fluorinated monoclinic HfO2(001), with 7.6 bridging F per nm², recoil ejection of Hf from the surface, kick along the outward normal to the Hf atom, which has 4 Hf-O and 2 Hf-F bonds to the surface and lies 1.13 Å below the highest atom, 1.06 nm² cell at 0 K by r2SCAN molecular dynamics (remark: not checked against measurements) => outward kinetic energy left to the HfF2O once it has escaped (estimated after a recoil of 21.52 eV) 7.04 eV, outward kinetic energy left to the HfF2O once it has escaped (estimated after a recoil of 35.87 eV) 19.55 eV